Simulation summary

Crystal  Symmetry  System  Functional  Remark  Result
orthorhombic ThTe$_2$  Immm  -  r2SCAN+rVV10  -  mean atomic volume 32.0 Å³ per atom
tetragonal Mg$_2$Hf$_2$Pd  I4/mmm  -  PBEsol  -  formation energy per atom -0.15 eV/atom
tetragonal CaPtSi$_3$(101) surface  I4mm  -  r2SCAN  -  surface energy σ 1.08 J/m²
Si: silicon with 4 C added, structure 4e3e0c  -  -  Ours   (PBEsol)  -  relative energy (starting structure = 0) 1.20 eV
monoclinic HfGeS$_4$  P2/m  -  r2SCAN+rVV10  -  formation energy per atom -1.08 eV/atom
cubic TiNb  Pm$\bar{3}$m  -  r2SCAN  -  mean atomic volume 17.7 Å³ per atom
α-TiPt  -  -  r2SCAN+rVV10  -  density 13.21 g/cm^3; decomposition energy (negative if stable) 6 meV atom⁻¹; cohesive energy 6.51 eV/atom; D(E$_F$) 0.85 per eV per atom
ScMg2  P63/mmc  -  r2SCAN  the magnetic order is undecided  total magnetic moment per atom 0.00 μ_B/atom
cubic LaIn$_3$(110) surface  Pm$\bar{3}$m  -  r2SCAN  -  surface energy σ 0.86 J/m²
LiBa2Pt2  C2/c  (11-1) surface  r2SCAN  -  surface energy σ 0.48 J/m²
calcium-doped CuScO$_2$ with a dopant concentration of 10^20.4 cm⁻³, annealed at 400 °C after growth at 1100 °C, an anion share of 1, a copper share of 0.5 and a hydrogen partial pressure of 10^0 bar  -  -  VASP (PBEsol with hybrid band edges)  hydrogen from H2 or its compound with the anion, whichever gives it the lower chemical potential  acceptor depth 0.256 eV
Ge junction formed by driving in As from a 60 nm, 1×10²⁰ cm⁻³ doped layer into a background of 1×10¹⁶ cm⁻³ Ga at 750 °C for 0.3 s  -  -  VASP (LDA)  -  active dopant concentration at zero depth 4.57 10¹⁹ cm⁻³
orthorhombic CaLa$_2$Ir$_2$  Cmmm  -  r2SCAN+rVV10  -  mean atomic volume 27.2 Å³ per atom
tetragonal YOCl  P4/nmm  -  r2SCAN  -  density 4.59 g/cm^3; decomposition energy (negative if stable) 19 meV atom⁻¹; cohesive energy 6.16 eV/atom
NaLaPo2  R-3m  -  r2SCAN+rVV10  -  density 6.63 g/cm^3; decomposition energy (negative if stable) -35 meV atom⁻¹; cohesive energy 3.94 eV/atom
orthorhombic TaCu$_3$Po$_2$Te$_2$  Cmm2  -  r2SCAN+D4  -  theoretical band gap 1.06 eV
orthorhombic InO(OH)  Pmn2$_1$  -  r2SCAN  -  total magnetic moment per atom 0.00 μ_B/atom
monoclinic TlBi(AsO$_4$)$_2$  Pm  -  r2SCAN+rVV10  -  density 7.05 g/cm^3; decomposition energy (negative if stable) 67 meV atom⁻¹; cohesive energy 4.10 eV/atom
CdTe:Cu,S ([Cu] = 10^18 cm⁻³, [S] = 10^19 cm⁻³) grown at 400 °C with anion share 1  -  -  Ours   (r2SCAN)  -  base-10 logarithm of the hole concentration per cm³ 17.53; dopant chemical potential relative to saturation -0.329 eV
monoclinic Li$_2$PtO$_3$  C2/m  -  r2SCAN  -  shear modulus μ 57 GPa; modulus of elasticity in tension 148 GPa
cubic NiIn$_2$(111) surface  Fm$\bar{3}$m  -  RPBE  -  RPBE-calculated hydrogen adsorption energy ΔE_H* -0.06 eV; E$_{ads}$ of CO (RPBE) -1.07 eV; energy of adsorption of H minus that of CO using the Hammer–Hansen–Nørskov revised PBE (RPBE) functional 1.01 eV
hexagonal ThGe$_2$  P6/mmm  -  r2SCAN+rVV10  -  total magnetic moment per atom 0.00 μ_B/atom
400 nm thick Ga$_{18}$In$_{18}$N$_{36}$ with a doping level of 1E17/cm³ and containing Li-O centers  -  -  HSE06 with charge correction, band edges from PBE+U corrected to HSE06  -  defect energy level relative to the valence band maximum 0.7149 eV
TbNi2B6  Cmmm  -  r2SCAN  -  formation energy per atom -0.45 eV/atom
tetragonal CaPd$_6$Bi  I4/mmm  -  r2SCAN  -  formation energy per atom -0.38 eV/atom
PbFCl-type LaOCl  -  ion: Cu, by: interstitial, directions: 1  r2SCAN (on a learned potential's structures, which DFT didn't relax again where its forces were small, with any size correction from that potential's own relaxations)  -  activation energy for interstitial copper hopping 0.94 eV
tetragonal RaRh$_2$Ge$_2$  I4/mmm  -  r2SCAN  -  formation energy per atom -0.75 eV/atom
NaScO2  I41/amd  -  r2SCAN  -  theoretical band gap 4.07 eV
orthorhombic LuIr$_2$B$_2$  Fddd  -  r2SCAN  -  total magnetic moment per atom 0.00 μ_B/atom
cubic K$_3$BiSe$_3$  P2$_1$3  -  r2SCAN+rVV10  -  formation energy per atom -1.13 eV/atom
crystal of germanium grown at 700 °C with gallium impurities at a density of 10^20 cm⁻³  -  -  Ours   (r2SCAN)  an upper limit  log10(compensating charge concentration [cm^-3]) 12
rhombohedral SrMnF$_6$  R$\bar{3}$m  -  r2SCAN, with faces that a learned potential relaxed and DFT didn't  -  E$_f$ (5 nm NP, from slabs relaxed by MLIP, not DFT) -3.293 eV/atom